{"compound": "diamond cubic Si", "system": "(Te_{Si} + Ga_{Si}) complex, charge 0, spin 1/2, about C3v symmetry, nucleus: Si with 4 Si at 2.36 Å, 4.48 Å from the atom with the most spin, mean of 3 alike, the lower in isotropic coupling's size of 2 such", "method": "r2SCAN on HSE06 geometries", "remark": "the cell is far too small for this state; sensitive to the k-mesh", "net spin within the atom's Voronoi cell [electrons]": 0.002}
{"compound": "short-circuited TiN(111)/Pca2_1-HfO2(001)/TiN(111) heterostructure with each electrode terminated by its Ti plane", "system": "8 cation planes thick, rock-salt TiN strained to fit the film, abrupt single-domain model, polarization counted from cubic fluorite, with 1 O removed for each outermost cation at its top interface", "method": "LDA on r2SCAN+rVV10 geometries", "remark": "not checked against measurements; an energy is sensitive to spin", "energy of the up-polarized state relative to the down-polarized state [J m-2]": -0.18}
{"compound": "amorphous In-Zn oxide (In:Zn = 1:5)", "system": "Zn atom (bonded to 3 O and 1 H; to 4 O without the defect; 1.82 Å from the defect) at an O vacancy holding one H (charge -1; as H on metal; the missing O was bonded to 1 In and 3 Zn; nearest metals Zn at 1.8 Å, Zn at 2.0 Å, Zn at 2.2 Å, In at 2.7 Å and Zn at 3.0 Å)", "method": "r2SCAN", "remark": "such values missed their lab check; a learned potential made the glass; it may ionize in a larger cell; metals trap two of the electrons, and in HSE06 such forms are almost never as stable as charge +1; includes a lasting rearrangement of the glass", "electric quadrupole interaction constant C_Q(⁶⁷Zn) [MHz]": 24.4, "EFG tensor asymmetry": 0.13}
{"compound": "a-InGaZnO (In:Ga:Zn = 2:1:1)", "system": "O atom (bonded to 3 In and 1 Zn; 3.19 Å from the defect) at an O vacancy with one H 3.1 Å away (charge -1; as H on metal; the missing O was bonded to 1 Ga and 2 Zn; the metals nearest to the vacant site are Zn at 1.6 Å, Ga at 1.6 Å, Zn at 2.2 Å, Zn at 2.6 Å and In at 3.3 Å)", "method": "HSE06 on r2SCAN geometries", "remark": "such values missed their lab check; a learned potential made the glass; the structure isn't a minimum in HSE06; it may ionize in a larger cell; metals trap two of the electrons, and in HSE06 such forms are almost never as stable as charge +1", "¹⁷O quadrupolar coupling constant C_Q [MHz]": 5.07}
{"compound": "α-Al2O3 (0001) (hydroxylated, bridging OH: 15.3 nm⁻²)", "system": "N atom (in C12H30HfN3; bonded to 2 C and Hf; one of 3 alike) of the adsorbed product of the step O-H* + Hf(NEt2)4 → O-Hf(NEt2)3* + HNEt2, surface coverage 0.73 nm⁻²", "method": "r2SCAN ΔSCF on r2SCAN+rVV10 geometries", "remark": "not checked against measurements; the product may have lower forms", "initial-state part of the N 1s shift (relative to N bonded to 2 C and Hf in gaseous Hf(NEt2)4) [eV]": -0.80}
{"compound": "otherwise H-covered diamond(111)", "system": "reaction CH3* + H* → CH4(g) (recombinative desorption) at two neighbouring top atoms (C-CH3 and C-H), 0.88 nm² cell", "method": "r2SCAN+rVV10", "remark": "its k-points omit Γ, so the gap may be too wide", "slab LUMO energy relative to vacuum after the reaction step (any gaseous product removed) [eV]": -1.90}
{"compound": "4H-SiC", "system": "(Si_{C} + Mg_{Si}) complex, 4H polytype, charge -1, spin 1/2, on the quasi-cubic site of C and the quasi-cubic site of Si, about C3v symmetry, nucleus: Si with 4 C at 1.90 to 1.91 Å, 3.26 Å from the atom with the most spin", "method": "HSE06", "remark": "the isotropic part lacks core polarization", "²⁹Si principal hyperfine coupling constant (smallest in magnitude) [MHz]": -24.5, "²⁹Si principal hyperfine coupling constant (intermediate in magnitude) [MHz]": -24.5, "²⁹Si A-tensor eigenvalue of greatest magnitude [MHz]": -25.2}
{"compound": "Zn2SnO4", "space_group": "P4122", "system": "Ba on Zn's site, on the 4c site with 4 O neighbours at a mean 1.99 Å, with the pure elements as reservoirs", "method": "rev-vdW-DF2 with HSE06 band edges", "remark": "not converged with the cell's size; not checked against measurements", "formation energy (E_F = E_g/2) [eV]": -1.22, "q minimizing the formation energy E_f(q) at E_F = E_g/2 above the VBM [e]": 0.00}
{"compound": "intermediate in the oxidative addition reaction RhH(PF3)3 + H2 → RhH3(PF3)3 in the gas phase", "system": "singlet, with both the reactant and the product bonds", "method": "ωB97M-V//ωB97X-D3(BJ)", "remark": "not checked against measurements", "H − H(separated reactants) at 298 K [kJ/mol]": -36.6}
{"compound": "bare, unpassivated (10-10) GaN", "system": "surface N atom (bonded to 3 Ga, and to Ti of the adsorbate; 0.1 Å below the adsorbate-free surface's top heavy atom; one of 2 alike) beside intact adsorbed TiCl4, surface coverage 1.01 nm⁻²", "method": "r2SCAN ΔSCF on r2SCAN+rVV10 geometries", "remark": "its lab check passed, but had no case like this; partly dissociated, with a bond stretched by over 18%", "N 1s BE (vs. E_vac of the adsorbate-free surface, one-point calibration to experiment) [eV]": 401.84, "ΔBE(N 1s) vs. the substrate peak [eV]": 0.05, "initial-state component of the N 1s binding energy shift with respect to the substrate line [eV]": 0.20, "final-state contribution to the N 1s core-level shift relative to the substrate peak [eV]": -0.15}
{"compound": "a-Y2Si2O7", "system": "one Ar atom, most stable site in a single supercell, center 2.52 Å from the nearest unperturbed host atom, shortest guest–host distance d(Ar–O) = 2.70 Å", "method": "rev-vdW-DF2 on r2SCAN+rVV10 geometries", "remark": "not checked against measurements; a learned potential made the glass", "dissolution energy (referenced to the free gas, negative if favorable) [eV]": 0.57}
{"compound": "bond scission step AlCl2* → AlCl* + Cl* on the Al/Co-terminated (110) facet of CoAl at an initial coverage of 5.5 P* per nm²", "system": "simulation cell of 0.91 nm² in the surface plane", "method": "r2SCAN+rVV10//rev-vdW-DF2", "remark": "the same calculation in rev-vdW-DF2 missed its lab check on clean surfaces' barriers; the energy of spin polarization is rev-vdW-DF2's; the program warned about an electronic state; the saddle has no imaginary mode on a rigid slab; the surface itself rearranges; the slab's lower magnetic state isn't used", "E_a from the adsorbed reactant [eV]": 1.09}
{"compound": "a free-standing (111) film of 6 cation layers cut from polar orthorhombic (Pca21) HfO2", "system": "polar axis c, with 1 × (OH⁻ added on the positive face and H⁺ added on the negative face), doped with 1 Si for Hf per 45 Å² cell, dopants in the outermost cation layer at the polarization's positive face", "method": "r2SCAN+rVV10", "remark": "this method missed its lab check", "segregation energy E_seg with respect to the middle of the film (negative values favor segregation) [eV per Si]": -1.394}
{"compound": "monoclinic (P21/c) Hf0.5Zr0.5O2 with Mg on 6.25% of the cation sites and compensating vacancies on 3.12% of the O sites", "system": "clamped to the polar phase's (111) plane at -2% biaxial strain, in its own lowest orientation, one quasi-random Hf15Zr15Mg2O62 cell", "method": "PBEsol", "remark": "not checked against measurements; the monoclinic phase is strongly distorted", "theoretical band-gap energy (counting any defect levels) [eV]": 3.87}
{"compound": "ordered Hf0.5Zr0.5O2", "space_group": "No. 7", "system": "(H_{i} + Ga_{Hf}) complex, polar orthorhombic phase, Hf and Zr in alternate (001) planes, charge -1, spin 1/2, about C1 symmetry, nucleus: Ga with 3 O at 1.87 to 1.99 Å and 1 H at 1.90 Å, part of the defect and with the most spin", "method": "DD-PBE0 on HSE06 geometries", "remark": "this charge is never the stable one", "⁶⁹Ga quadrupolar coupling constant C_Q [MHz]": 31.6, "net spin within the atom's Voronoi cell [electrons]": 0.310}
{"compound": "the reaction SiH2I2* → SiHI2* + H* on Si-terminated CoSi2(111) precovered with 1.8 PF3 per nm²", "system": "1.12 nm² cell", "method": "rev-vdW-DF2", "Si-H bond length in the transition state (breaking bond) [angstrom]": 1.67, "magnitude of the imaginary vibrational wavenumber at the saddle point, slab kept rigid [cm-1]": 423, "net Bader charge of the adsorbate at the transition state [e]": -0.09, "zero-point energy correction to the forward activation energy [eV]": -0.09}
{"compound": "N6 Ta5", "space_group": "No. 193", "system": "point defect Rh_{N}", "method": "r2SCAN", "remark": "not checked against measurements; the ideal crystal is unstable in this method", "heat of solution of rhodium (references: bulk Rh, N2) [eV]": 3.60}
{"compound": "a-InGaZnO (In:Ga:Zn = 2:3:1)", "system": "metal with a share of the trapped electrons at an O vacancy holding one H (charge -1; with two electrons trapped on metals)", "method": "r2SCAN ΔSCF", "remark": "not checked against measurements; a learned potential made the glass; without the cell's charged background, about 0.2 eV higher per unit of positive charge; some sites may ionize in a larger cell; some sites aren't minima in HSE06; some sites include a lasting rearrangement of the glass; most sites are probably less stable than at charge +1", "average Ga 2p binding energy shift for 24 sites occupied by Ga, with respect to the Ga average in the defect-free film [eV]": -0.56, "Ga 2p XPS binding-energy shift from the element's average in the defect-free film (lowest of 24 sites occupied by Ga) [eV]": -0.98, "ΔBE(Ga 2p) relative to the Ga mean in the defect-free film (max of 24 Ga sites) [eV]": 0.02, "average In 3d binding energy shift for 26 sites occupied by In, with respect to the In average in the defect-free film [eV]": -0.42, "In 3d XPS binding-energy shift from the element's average in the defect-free film (lowest of 26 sites occupied by In) [eV]": -0.74, "ΔBE(In 3d) relative to the In mean in the defect-free film (max of 26 In sites) [eV]": 0.21}
{"compound": "Lu-substituted polar orthorhombic HfO2 with Lu on 6.25% of cation sites and 1.56% of the O sites vacant to compensate it", "system": "Hf30Lu2O63 SQS supercell, one configuration, matched to the polar phase's (111) plane at -2% biaxial strain, own lowest-energy orientation", "method": "r2SCAN+rVV10", "cell volume normalized per cation site [Å^3]": 32.65, "(σ_xx + σ_yy)/2 with z along the plane normal, tensile positive [GPa]": -8.2}
{"compound": "amorphous Ga2O3", "system": "O atom (bonded to 3 Ga; 3.26 Å from the defect) at an O vacancy (charge 0; the missing O was bonded to 3 Ga; nearest metals Ga at 1.4 Å, Ga at 1.7 Å, Ga at 2.3 Å, Ga at 3.0 Å and Ga at 3.6 Å)", "method": "LAK on r2SCAN geometries", "remark": "such values missed their lab check; a learned potential made the glass", "¹⁷O quadrupolar coupling constant C_Q [MHz]": 5.84}
{"compound": "amorphous Ga-Zn oxide (Ga:Zn = 1:2)", "system": "O atom (bonded to 1 Ga and 2 Zn; 3.08 Å from the defect) at interstitial H (charge -1; as a hydroxyl; nearest metals Ga at 2.5 Å, Zn at 2.6 Å, Ga at 2.7 Å, Zn at 2.7 Å and Zn at 2.7 Å)", "method": "r2SCAN", "remark": "not checked against measurements; a learned potential made the glass; metals trap two of the electrons, and in HSE06 such forms are almost never as stable as charge +1; without the cell's charged background, about 0.2 eV higher per unit of positive charge; with the core hole its sign may differ", "initial-state O 1s core-level binding energy shift relative to the O average in the defect-free film [eV]": -0.45, "O 1s binding energy shift in the initial-state approximation, relative to the same atom without the defect [eV]": 0.07}
{"compound": "monoclinic HfO2", "space_group": "No. 14", "system": "point defect Lu_{Hf}, charge -1, atom: O with 2 Hf at 2.00 to 2.08 Å and 1 Lu at 2.14 Å, 2.1 Å from the defect", "method": "HSE06 ΔSCF on r2SCAN geometries", "remark": "such values missed their lab check", "O 1s BE shift referenced to the same crystallographic site in the pristine host [eV]": -0.58, "O 1s core-level shift with respect to the site-averaged pristine bulk value [eV]": -0.84}
{"compound": "amorphous gallium-zinc oxide (1:1 Ga:Zn)", "system": "O atom (bonded to 2 Ga and 1 Zn; 3.94 Å from the defect) at an O vacancy holding two H (charge +2; as one H on metal and a hydroxyl; the missing O was bonded to 2 Ga and 1 Zn; nearest metals Ga at 1.7 Å, Ga at 1.9 Å, Zn at 2.3 Å, Zn at 2.7 Å and Ga at 3.4 Å)", "method": "r2SCAN", "remark": "such values missed their lab check; a learned potential made the glass", "¹⁷O quadrupolar coupling constant C_Q [MHz]": 5.85, "EFG tensor asymmetry": 0.27}
{"compound": "the aqueous conversion of [Ce(C2H3O3)(H2O)7]²⁺ (dodecahedral, doublet, ligand bound by 1 carboxyl O, protonated at alcohol O) to [Ce(C2H3O3)(H2O)8]²⁺ (capped square antiprismatic, doublet, ligand bound by 1 carboxyl O, protonated at alcohol O)", "system": "balanced by liquid water; ligand, in any protonation state: glycolate", "method": "LC-ωPBE-D3(BJ)/SMD//B3LYP-D4 with no outer waters", "remark": "not checked against measurements", "standard Gibbs energy change at 25 °C [kJ/mol]": 20.3}